DFT (r2SCAN) gives Cl_C in 4H-silicon carbide in P63mc, #186 (h configuration on the C sublattice, M(q = +2) = 1 μ_B, M(q = +1) = 0 μ_B) (remark: the spin is unsure; other motions may carry the capture; such barriers missed their lab check, and real ones can be far lower) an electron capture barrier from Marcus theory (initial charge state +2) of 0.18 eV.